| Compound | Space group | Case | Theory | Theoretical band gap [eV] |
|---|---|---|---|---|
| Cd5OTe4 | I-4m2, tetragonal | -3.6% axial strain in the [001] direction | GW (G0W0 from r²SCAN) | 1.36 |